Calculations on L12 TiAl3 (-0.5% equibiaxial strain in (001)) with HSE03 yield a calculated E_gap of 0.0 eV. In experiments on unstrained TiAl3 (phase not stated), the band gap is 0 eV (metallic, no gap).